Calculated properties

r2SCAN gives a slab cut parallel to the (010) plane of BeZnS2 (film thickness ~7 Å, {110}-oriented with respect to the parent cubic axes, Se in place of the outermost S) a calculated smallest direct gap of 3.634 eV.